First-principles data

Formula & Case & Theory & Remark & Result \\
\hline
oxygen vacancy near the a-Al2O3/a-InGaZnO4 interface & 2.0 Å into the amorphous Al2O3 from interface 1 & HISS & one site in one model; one charge is only metastable; a lower structure may be missing; the same calculation in HSE06 missed its lab check & Fermi level above the amorphous InGaZnO4 VBM at which charge states +2 and +1 have equal formation energy 4.22 eV; Fermi level above the amorphous InGaZnO4 VBM at which charge states +2 and 0 have equal formation energy 3.57 eV \\
interstitial O near the interface of amorphous SiO2 on amorphous InGaZnO4 & 6.2 Å into the amorphous InGaZnO4 from interface 2, bonded to 1 In + 1 O + 1 Zn at charge +2, bonded to 2 Ga + 1 In + 1 Zn at charge -2 & HSE06 & one site in one model; a metastable level; not converged with the cell's size; an unsure charge correction; this method missed its lab check & Fermi level above the amorphous InGaZnO4 VBM at which charge states +2 and +1 have equal formation energy 1.53 eV; (+2/+1) charge transition level below the CBM of amorphous InGaZnO4 1.09 eV; Fermi level above the amorphous SiO2 VBM at which charge states +2 and +1 have equal formation energy 2.71 eV; (+2/+1) charge transition level below the CBM of amorphous SiO2 4.76 eV \\